## TaNbN in #129
r2SCAN meta-GGA results
remark: doubtful: it includes the strain energy of another functional's geometry
energy of formation: -0.81 eV per atom

## cubic boron arsenide
revPBE results
remark: doubtful: it includes the strain energy of another functional's geometry
energy of formation: -0.02 eV per atom

## Pb₂CGe in #186
DFT (PBEsol) results
remark: doubtful: it includes the strain energy of another functional's geometry
energy of formation: 1.05 eV per atom

## CdSiNSb in #156
DFT (PBE) results
energy of formation: 0.11 eV per atom

## Bi₂Sb₂Se₃Te₃ in #8
PBEsol+D3(BJ) results
remark: doubtful: it includes the strain energy of another functional's geometry
energy of formation: -0.20 eV per atom

## BaSrSb₆ in #123
DFT (PBE) results
energy of formation: -0.48 eV per atom

## Li₂AuNiO₄ in #119
PW91 results
energy of formation: -0.99 eV per atom

## Ba₄SeS₃ in #221
PET-OMat-S (machine-learned potential) results
energy of formation: -2.07 eV per atom

## Hf₃ZrS₁₂, 2D slab
DFT (PBEsol) results
energy of formation: -1.28 eV per atom

## CoCuSi₄ in #166
DFT (PBEsol) results
energy of formation: -0.25 eV per atom

## SiGeO4 in I41md
DFT (PBE) results
remark: doubtful: it includes the strain energy of another functional's geometry
energy of formation: -2.03 eV per atom

## TiMoN₂ in #187
DFT (PBE) results
remark: doubtful: it includes the strain energy of another functional's geometry
energy of formation: -1.08 eV per atom